Simulation summary

According to DFT (r2SCAN), Te at the Σ9 (221)[1-10] symmetric tilt grain boundary in fcc Cu (substituting for Cu 3.4 Å from the boundary plane, one solute atom per 0.77 nm²) (remark: this method missed its lab check) has an energy change on moving the solute from a substitutional site in bulk Cu to the segregation site of -0.02 eV.